Calculated properties

Q: What does r²SCAN give for a τ-Co₂₀Al₃B₆(1 0 0) slab?
A: The surface energy σ is 2.62 J/m².

Q: What does r²SCAN give for monoclinic Ti₉SnO₂₀ (C2/m)?
A: The ΔE_f is -3.17 eV/atom.

Task: estimate the HSE06 with spin-orbit coupling where it matters, at 300 K result for tetragonal AgZnGaS₃ (I4̄2d) (carriers: holes).
Answer: density of states effective mass of holes calculated with the HSE06 hybrid functional 1.52 m0

Task: estimate the r2SCAN+rVV10 result for Sc3MgAu4 (R-3m).
Answer: ΔE_f -0.81 eV/atom

Q: What does r²SCAN give for tetragonal Ta₂NiB₂ (P4/mbm)?
A: The middle principal plasma frequency normalised by the highest is 1, the α_sol (flat surface) is 48 %, the luminous transmittance in daylight (10 nm film) is 25 %, the −ε_1/ε_2 at 633 nm is 0.00, the R at 633 nm is 48 % and the reflectance difference between polarizations at 633 nm is 2 points.

Task: estimate the phonons alone in PBEsol, at 300 K result for tetragonal Y₃Mg₂Ru (P4/mmm).
Answer: electronic mean free path ℓ at room temperature 5.4 nm

Task: estimate the r²SCAN result for orthorhombic Mg₃MoN₄ (Pmn2₁).
Answer: density 3.65 g/cm3, signed distance to the hull of all other phases (positive above) -82 meV/atom and cohesive energy (E_coh) 4.74 eV/atom

Q: What does r²SCAN give for tetragonal lithium calcium germanate (Li₂CaGeO₄) (I4̄2m)?
A: The ΔE_f is -2.45 eV/atom.